DFT results

HSE06 gives the (010) surface of MgHg2S3 (Cmc21) (ending in S over MgHg2S2, from the bulk band edges) an ionization potential of 6.60 eV.
HSE06 predicts that K incorporated on the Ba sublattice in ScBaRbSi<sub>3</sub>O<sub>9</sub> (P2<sub>1</sub>/c) (remark: further charges may be stable) has a transition level above valence band (0/-1) of 0.63 eV and a transition level below conduction band (0/-1) of 5.87 eV.